Simulation summary

According to ωB97X-D3(BJ), gaseous SiEtF (name: ethylfluorosilicon) has a silicon–carbon distance (centre to ligand) of 1.888 Å, an internuclear separation R(Si–F) of 1.625 Å and a C-Si-F bond angle of 99 °.

At the r2SCAN-D4/SMD//B3LYP-D4 with 12 explicit outer waters level, the solution-phase equilibrium C2H8O7P2 + [Hf(OH)2(H2O)6]²⁺ ⇌ [Hf(C2H6O7P2)(H2O)6]²⁺ + 2 H2O (solvent: water) (ligand, in any protonation state: 1-hydroxyethane-1,1-diphosphonate) (remark: not checked against measurements, and ωB97M-V/SMD's mean absolute error on binding constants is 1.8 log units) shows a base-10 logarithm of the equilibrium constant at 25 °C of 9.7.

According to ωB97M-V/SMD//B3LYP-D4, the aqueous cleavage of the Ga-Sb bond of GaCl2(H2O)-SbH2 (a cluster model of GaSb) by acid hydrolysis with H3O⁺ (3 further explicit waters, etchant at 1 mol/L, hydrolysis) (remark: this method missed its lab check; the change with temperature is unreliable; the metal has fewer neighbors than in many solids, so may react far more easily than its film; the metal may hold too few waters; ωB97M-V's barriers on metals are below measured ones) has a Gibbs free energy of activation ΔG‡ at 80 °C for the greatest climb from the reactants or any previously reached minimum of 102.0 kJ mol⁻¹, a lg(k/s⁻¹) per bond from Eyring theory at 80 °C and c(etchant) = 1 mol/L of -2.2, a Gibbs free energy of activation ΔG‡ at 160 °C for the greatest climb from the reactants or any previously reached minimum of 118.0 kJ mol⁻¹ and a lg(k/s⁻¹) per bond from Eyring theory at 160 °C and c(etchant) = 1 mol/L of -1.3.

At the B2GP-PLYP-D3(BJ)//ωB97X-D3(BJ) level, the gas-phase dissociative ionization e⁻ + Ir(thd) → Ir + thd⁺ (rearranged) + 2 e⁻ (thd: 2,2,6,6-tetramethyl-3,5-heptanedionato) (remark: not checked against measurements; includes a large, rough spin-orbit shift) shows a thermochemical onset at 0 K of 9.45 eV.

At the DD-r2SCAN level, a F_O center in α-quartz SiO2 (P3_221, No. 154) (net magnetization 1 μB (q = 0), 0 μB (q = -1), metastable geometry for q = -1) (remark: one charge is never the lowest (negative U)) shows a ΔQ (0/-1) of 2.79 amu^½ Å and a peak atomic displacement for the 0/-1 charge-state pair of 0.26 Å.

At the RPBE//rev-vdW-DF2 level, CCHCC on the (10-11) surface of ruthenium (remark: the same calculation in rev-vdW-DF2 missed its lab check) shows a formation energy with CH4(g) and H2(g) as reference states of 5.50 eV.

According to HSE06 ΔSCF, a Si atom (bonded to 3 O at 1.62 to 1.64 Å and 1 Si at 2.36 Å; 1.3 Å from the defect's centre; 2.3 Å into the amorphous SiO2 from the SiO2/HfO2 interface nearest the channel's upper face) at an O vacancy (charge 0; 1.6 Å into the amorphous SiO2 from the SiO2/HfO2 interface nearest the channel's upper face) in a stack of HfO2/SiO2 on a (110)-oriented silicon substrate (remark: atoms' shifts narrowly missed their lab check; one small model of the interface; the frozen core made Si's shifts 12% too large in test molecules) has a ΔE_B(Si 2p) relative to the same atom in the defect-free system of -0.60 eV.

At the DFT-r2SCAN level, a nearest-neighbor Cl_O–Va_O pair in corundum (Al2O3) (q = +1) shows a q_Bader(O) for one atom 3.0 Å from the defect center of -1.68 e, a q_Bader(O) for one atom 3.1 Å from the defect center of -1.64 e, a q_Bader(Al) for one atom 3.3 Å from the defect center of 2.50 e, a q_Bader(Al) for one atom 3.4 Å from the defect center of 2.50 e, a q_Bader(O) for one atom 3.4 Å from the defect center of -1.70 e and a q_Bader(O) for one atom 3.5 Å from the defect center of -1.70 e.

According to transition-state theory on HSE06-D3(BJ)//r2SCAN+rVV10, the reaction Ge2H6(g) → GeH3* + GeH3* (dissociative adsorption) at the two atoms of the upper terrace's last dimer (bare Si and bare Si) on 2×1-reconstructed Si(001) with rebonded SB steps, otherwise H-terminated (in-plane supercell area 4.73 nm²) (remark: r2SCAN+rVV10 missed its lab check on barriers) has a common logarithm of the rate constant in s⁻¹ for the adsorbed reactant to cross the barrier at 800 °C of 10.0 and a common logarithm of the rate constant in s⁻¹ for the adsorbed reactant to cross the barrier at 1000 °C of 10.4.

According to DFT-HSE06, an Os_Ga center in InGaZnO4 (P2/m, No. 10) (Ga and Zn ordered in rows, charge +3, spin 1, about Cs symmetry, nucleus: O with 1 Os at 1.80 Å, 1 Ga at 2.10 Å and 1 Zn at 2.19 Å, 1.8 Å from the atom with the most spin, mean of 2 alike) has a ¹⁷O A-tensor eigenvalue of smallest magnitude of 5.57 MHz, a ¹⁷O principal hyperfine coupling constant (middle by magnitude) of 7.40 MHz, an oxygen-17 hyperfine interaction tensor eigenvalue farthest from zero of -35.5 MHz and a core spin-polarisation contribution to A_iso(¹⁷O) of 9.99 MHz.

According to DFT-r2SCAN, polar orthorhombic (Pca21) ZrO2 with In on 12.5% of the cation sites and Ta on 12.5% of the cation sites (stress-free, one quasi-random Zr24In4Ta4O64 cell) (remark: not checked against measurements) has a Hill bulk modulus, B_H of 176 GPa and a shear modulus G (VRH) of 97 GPa.

According to r2SCAN (VASP), W on Al's site at the intrinsic stacking fault on (111) in Al (Fm-3m, No. 225) (remark: this method missed its lab check; a relaxation didn't converge; the reference site may not be converged; no larger than its uncertainty) has a change in fault energy per 1% of sites, estimated for a dilute random solid solution of -1.2 mJ/m².